Computed values

TiW3 in Immm
functional: r2SCAN meta-GGA
modulus of rigidity (G): 94 GPa
Young's modulus E: 251 GPa

CdMg2S3 in Cc
functional: r2SCAN+rVV10
heat of formation: -1.36 eV per atom

O9Te2V2 in Fdd2, Bi_Te defect
functional: r2SCAN, against HSE06's band edges
donor ionisation energy (EC − ED): 2.56 eV
energy of the defect's acceptor level (E_VBM = 0): 1.03 eV
ionisation energy of the defect's deepest level with respect to the closer band edge: 1.03 eV

Co15La2Li2 in R-3m
functional: r2SCAN meta-GGA
crystal elongation from the Wulff construction: 1.009
equilibrium morphology flatness: 1
surface area fraction of the dominant form on the equilibrium crystal shape: 29 %
Wulff-averaged surface energy: 1.74 J m-2
ΔEf (5 nm particle): 0.205 eV per atom
degree of sphericity of the equilibrium crystal habit: 0.98